Calculated properties

Calculations on the reaction Ir(hfac)(CO)2* → Ir(CO)2* + hfac* on Ir(211) precovered with 5.5 CH3 per nm² (1.82 nm² cell, hfac: hexafluoroacetylacetonate) with rev-vdW-DF2 yield a Ir-O distance in the transition state (breaking bond) of 3.01 Å, a magnitude of the transition state's imaginary frequency (rigid slab) of 75 cm-1, a net Bader charge on the adsorbate in the transition state of -0.93 e and a zero-point correction to the forward barrier of -0.02 eV.